{"compound": "Pt_Ti substitutional defect at the Ti3SiC2(0001)//4H-SiC(0001) interface", "system": "0.76 x 10^14 cm^-2", "method": "r²SCAN", "remark": "an idealized interface; this method failed its lab check on Si and Ge", "E(solute at interface) − E(solute in bulk Ti3SiC2) [eV]": 0.24, "change in the conduction-band Schottky barrier with dopant segregation (doped − undoped) [eV]": -0.11}
{"compound": "interface of PbZrO3 with SrTi0.25Sn0.75O3, pseudomorphic on SrHfO3(001)", "method": "a dielectric-dependent hybrid+SOC", "hole barrier from PbZrO3 into SrTi0.25Sn0.75O3 [eV]": 1.157, "calculated energy gap of PbZrO3 [eV]": 3.520, "calculated energy gap of SrTi0.25Sn0.75O3 [eV]": 4.848}
{"compound": "ZrZn2 on top of GaN(0001)", "method": "r2SCAN with HSE06 band edges", "remark": "this method failed its lab check", "Φ_Bn [eV]": 0.42, "Φ_Bp [eV]": 2.74}
{"compound": "Zr3Mo gate on a-ZrO2", "method": "r²SCAN", "remark": "a learned potential made the glass", "vacuum WF of the gate electrode with the dielectric removed [eV]": 3.502, "work per unit area to separate the interface without relaxation [J/m^2]": 3.956}
{"compound": "AlInAs2(001) [zincblende (100)]/MgSiAs2(001) heterostructure, fit 2", "method": "r2SCAN+rVV10", "remark": "not checked against measurements", "hole barrier from AlInAs2 into MgSiAs2 [eV]": 0.12, "electron barrier from MgSiAs2 into AlInAs2 [eV]": -0.20}
{"compound": "solid solution of beryllium in copper", "method": "r²SCAN", "change in stacking fault energy per unit solute concentration [mJ/m² per at.%]": -2.204, "SFE of the solute-free matrix [mJ/m²]": 51.074, "ΔV per solute atom [Å3]": -2.802}
{"compound": "AgMg(110)/diamond-type C(001)", "method": "r2SCAN+rVV10 with HSE06 band edges", "Φ_Bn [eV]": 4.46}
{"compound": "ReW gate on a-ZrO2", "method": "r2SCAN with HSE06 band edges", "remark": "a learned potential made the glass; doubtful", "Φ_Bp [eV]": 3.753}